DFT results

* BaMnWO6 (P312), -2% uniaxial strain along [11-20]: PBEsol+DMFT largest local d moment surviving at long times in the paramagnet 2.938 Bohr magnetons, largest equal-time local magnetic moment of any d shell 3.142 Bohr magnetons
* monoclinic wolframite-type CuWO4 (P2/c): mTASK (remark: not the ground state) net spin moment 0.17 μB/atom
* rhombohedral Ba2OsBiO6 (No. 148), pressurized to 3 GPa: r2SCAN+rVV10 (remark: not the ground state) maximum local spin moment 1.609 Bohr magnetons
* TiAgGa (Amm2): WC N(E) within ~0.4 eV of EF 0.787 states/eV per atom
* tetragonal TaNi (No. 129), under biaxial strain of +1.5% in the (001) plane: mBEEF N(E) within ~0.2 eV of EF 0.537 states/eV per atom, average Fermi velocity 4.516 10⁵ m/s, strain energy Es 4.682 meV atom⁻¹, average in-plane normal stress (+ tensile, − compressive) 3.673 GPa
* tetragonal MgTl2SiSe4 (No. 121), under biaxial strain of -1% in the (001) plane: DFT-PBEsol mean atomic volume 25.2 Å3/atom
* Cd4Zn2Se5Te (P3m1), at 0.5 GPa: DFT-HSE06 calculated lowest direct bandgap 0.777 eV
* trigonal Hf2C (No. 162): DFT-r2SCAN (remark: without LO-TO splitting) highest Γ-point phonon frequency 555 cm⁻¹